DFT results

## Sn2Bi2STe4 (R3m, #160)
r2SCAN+rVV10 results
hole mass (harmonic mean over directions): 0.287 m_e

## Mg2Cd2S3Se (P3m1, #156)
PBEsol results
hole mass (harmonic mean over directions): 0.427 m_e
shear modulus (Hill average): 16.49 GPa
Young's modulus (Hill average): 45.05 GPa
elastic constant C11: 80.24 GPa
elastic constant C12: 47.89 GPa

## NaLi2YAs2 (P-3m1, #164)
TASK results
hole mass (harmonic mean over directions): 0.323 m_e

## Fr2Rb3KH6 (Cm, #8)
r2SCAN results
hole mass (harmonic mean over directions): 0.816 m_e
highest zone-centre vibration of the computed cell: 741.9 cm⁻¹
energy of mixing from FrK2H3 and FrRb2H3 in the P-3m1 structure: 1.609 meV/atom

## K2CdSiO4 (I-4)
vdW-DF3-opt2 results
hole mass (harmonic mean over directions): 4.131 m_e

## CsTaOI3Br (P1)
r2SCAN+D3(BJ) results
hole mass (harmonic mean over directions): 0.906 m_e
shear modulus (Hill average): 11.21 GPa
Young's modulus (Hill average): 27.18 GPa
Poisson's ratio (Hill average): 0.213

## Ba2Y2Ag2S4TeSe (Amm2, #38)
r2SCAN+D3(BJ)-ATM results
remark: doubtful
hole mass (harmonic mean over directions): 0.671 m_e

## HgPtCl6 (C2/m, #12)
TASK results
hole mass (harmonic mean over directions): 1.901 m_e

## Sr2CP2ClBr (Cm, #8)
r2SCAN results
hole mass (harmonic mean over directions): 0.770 m_e

## Cd3SSeTe (Cm)
HSE06 results
remark: doubtful
hole mass (harmonic mean over directions): 0.284 m_e

## Cs2AgTaSe4 (Fddd, #70)
PBEsol results
hole mass (harmonic mean over directions): 1.308 m_e
shear modulus (Hill average): 7.36 GPa
Young's modulus (Hill average): 19.07 GPa
highest zone-centre vibration of the computed cell: 279.4 cm⁻¹
Poisson's ratio (Hill average): 0.296
longitudinal speed of sound in a polycrystal: 2.190 km/s

## OsRuFe2P8 (C2/m, #12)
LDA results
remark: doubtful: the gap is so narrow that the bands may be inverted
hole mass (harmonic mean over directions): 1.224 m_e

## TiSi3C4 (P3m1, #156)
rSCAN results
hole mass (harmonic mean over directions): 0.704 m_e

## Rb5LiSOTe (P4mm, #99)
r2SCAN+D3(BJ)-ATM results
remark: doubtful
hole mass (harmonic mean over directions): 2.158 m_e

## Li2MgZnH6 (R3)
PBEsol results
remark: doubtful
hole mass (harmonic mean over directions): 1.374 m_e

## Cu2CdGeTeSSe2 (Cm, #8)
HISS+SOC results
hole mass (harmonic mean over directions): 0.274 m_e

## KCdCl2Br (P4/mmm)
r2SCAN results
remark: doubtful
hole mass (harmonic mean over directions): 0.562 m_e

## Mg4BiSbAs2O12 (Amm2, #38)
r2SCAN+D4 results
hole mass (harmonic mean over directions): 3.076 m_e
highest zone-centre vibration of the computed cell: 964.5 cm⁻¹

## GaAlNAs (Cc, #9)
TM results
hole mass (harmonic mean over directions): 1.183 m_e

## KSnAlF6 (P1)
AM05 results
remark: doubtful
hole mass (harmonic mean over directions): 2.173 m_e

## Pb3Mg2S3Se2 (R3m)
r2SCAN results
hole mass (harmonic mean over directions): 0.263 m_e

## Ba2CaCl6 (P-62m, #189)
r2SCAN results
hole mass (harmonic mean over directions): 1.254 m_e

## K2Li2TeSe (Pmc21, #26)
optPBE-vdW results
hole mass (harmonic mean over directions): 0.705 m_e
energy of mixing from KLiTe and KLiSe in the Pnma structure: 13.40 meV/atom

## MgWN2 (P63mc, #186)
r2SCAN results
hole mass (harmonic mean over directions): 0.590 m_e